Within r2SCAN meta-GGA, orthorhombic FeRuAl4 in F222 is found to have an atomic volume of 13.4 Å³ per atom.
Within a search for hops corrected in HSE06 (with a learned potential, which alone relaxed some or all structures), PbNi3O4 in P4/nmm (ion: O, by: vacancy, directions: 1) (remark: here with no correction for the supercell's size) is found to have an O vacancy migration barrier along the lowest-energy path (HSE06) of 0.36 eV.
Within r2SCAN meta-GGA, monoclinic MgZn3O4 in Cm is found to have an atomic volume of 11.8 Å³ per atom.
rhombohedral RbBO2 in R-3c was studied in r2SCAN meta-GGA, where its magnetic moment per atom equals 0.00 Bohr magnetons per atom.
Within r2SCAN meta-GGA, a (100)-oriented cubic Cs8Ta5V3N16 surface in P-43m is found to have a surface energy γ of 1.50 J m⁻².
monoclinic Ta2W2O11 in C2 was studied in r²SCAN+rVV10, where its crystallographic density Dx equals 6.86 g cm⁻³ and its cohesive energy per atom equals 6.94 eV/atom.
rhombohedral CsRbNi9In11 in R3m was studied in r²SCAN+rVV10, where its crystallographic density Dx equals 7.25 g cm⁻³, its cohesive energy per atom equals 3.62 eV/atom and its Fermi-level density of states equals 0.465 per eV per atom.
Within the study of a defect (r²SCAN+rVV10, against HSE06's band edges, with one trapped carrier's self-interaction removed), Ca incorporated on the Y sublattice in tetragonal BaY2PdO5 in P4/mbm is found to have a defect formation enthalpy at mid-gap EF under the growth conditions most favourable to the defect of -0.42 eV.
Gd3Be4ScAl4O16 in Pm was studied in r2SCAN meta-GGA (remark: the magnetic order is undecided), where its highest magnetic moment on any atom equals 6.82 μ_B, its saturation magnetic polarisation Js equals 0.28 T and its energy change from FM to the most stable non-FM ordering equals -1 meV per magnetic atom.
T2-MgAl2C2 in P-3m1 was studied in r2SCAN meta-GGA, where its K0 equals 143 GPa.
tetragonal Ca7LaW7SbO32 in P-4 was studied in HSE06 hybrid DFT, where its computed band gap equals 5.23 eV.
a (001)-oriented tetragonal Zr2Bi surface in I4/mmm was studied in r²SCAN+rVV10, where its surface energy γ equals 1.20 J m⁻².
Within r2SCAN meta-GGA, monoclinic Dy2O3 (remark: 4f moments left out) is found to have a magnetic moment per atom of 0.00 Bohr magnetons per atom.
Within r2SCAN meta-GGA, orthorhombic Cs2Pd3Se4 in Fmmm is found to have a magnetic moment per atom of 0.00 Bohr magnetons per atom.
Within derived from a search for surface states (r²SCAN+rVV10), monoclinic AgCuMgSiTe4 in Pc is found to have a semilocal Eg(surface)/Eg(bulk) of 94 %.
a (113)-oriented orthorhombic AcNi2As2 surface in Pnma (spin-paired calculation) was studied in DFT (PBEsol), where its surface energy γ equals 1.23 J m⁻².